Compound; Space group; Case; Theory; Remark; Conduction-band effective mass [m_e]
rhombohedral Li3AgH4F8; R-3m, rhombohedral; -; DFT (PBEsol); -; 0.70
Mg3ZnSi4N8; R-3m; -; DFT (PBE); -; 0.34
Ba4H3FCl4; I-42m; -; DFT (PBE); -; 0.60
orthorhombic Al2PAs; Pmn21, orthorhombic; -; DFT (PBEsol); doubtful; 0.31
Cd4ZnS3Se2; Cm; -; DFT (PBE); -; 0.10
Ag6LiInS4; I222; -; DFT (PBEsol); -; 1.19
orthorhombic stannous selenide; Pnma, orthorhombic; 2D sheet, 1 layer; LAK; doubtful; 0.14
Mg2GeO4; I-42d; -; r2SCAN meta-GGA; -; 0.37
monoclinic Cd2YBiO4Br2; Pm, monoclinic; -; r2SCAN meta-GGA; doubtful; 1.07
In3AlGa2Se6; -; sheet; revTPSS; -; 0.19
monoclinic TiGe2O6; C2, monoclinic; -; DFT (PBEsol); -; 1.30
rhombohedral TlBiSeTe; R3m, rhombohedral; -; GLLB-SC; -; 0.14
monoclinic In2Al2Se5S; C2, monoclinic; -; DFT (PBEsol); doubtful: the gap is so narrow that the bands may be inverted; 0.06
hexagonal TiSiC2; P63mc, hexagonal; -; DFT (PBEsol); -; 0.35
monoclinic Al3Ga2P4Sb; Cm, monoclinic; -; MS2; doubtful; 0.37
Sc2Al2SiO8; C2/m; -; DFT (PBEsol); doubtful; 1.63
2H-SnS2; P-3m1; -; PBE+D3(BJ); -; 0.38
orthorhombic Cs4Ag2SbBi; Amm2, orthorhombic; -; DFT (PBE); -; 0.21
tetragonal BaSrZrTiO6; I-4, tetragonal; -; r2SCAN meta-GGA; doubtful; 0.70
BiSbTe3; Cm; -; r²SCAN+D4; doubtful: the gap is so narrow that the bands may be inverted; 0.10
cubic Ti4PdPt3Sn4; P-43m, cubic; -; DFT (PBEsol); -; 1.21
WMoO6; Pmn21; sheet, 2 layers; r²SCAN+rVV10; -; 0.52
monoclinic In2TeSe; C2/m, monoclinic; 2D sheet, 1 layer; rev-vdW-DF2; -; 0.42
NaNbSeS; P-6m2; -; DFT-LDA; -; 0.50
monoclinic GeHfSiO6; P2, monoclinic; -; DFT (PBE); -; 0.66
monoclinic Cd3Zn5S8; Pm, monoclinic; -; DFT-LDA; -; 0.15
Janus SnSSe; -; 2D sheet, 1 layer; r2SCAN meta-GGA; -; 0.35
rhombohedral ZnGeHf2O6; R3, rhombohedral; -; DFT-LDA; -; 0.70
gamma-InSe; R3m; sheet, 1 layer; PBE+D3(BJ); -; 0.18
SiGe3O8; P3; -; AM05; -; 0.52
triclinic BPS3O; P1, triclinic; -; DFT (PBEsol); -; 0.59
Sc4InN5; I4/m; -; DFT (PBE); -; 0.56